First-principles data

## oxidation of the Si–Ge bond in Si(GeH$_3$)$_2$(OH)-GeH$_3$ (a cluster model of SiGe) by aqueous H$_2$O$_2$ in the presence of NH$_3$, microsolvated by 3 additional waters, 1 M etchant with its components preassociated, oxidation via a stepwise route
LC-ωPBE-D3(BJ)/SMD//B3LYP-D4 results
remark: this method missed its lab check; the change with temperature is unreliable; ωB97M-V's barriers for Ge and SiGe are far above those from measured etch rates
log10 of the Eyring rate per bond in s⁻¹ (80 °C, 1 mol/L of preassociated etchant): -1.2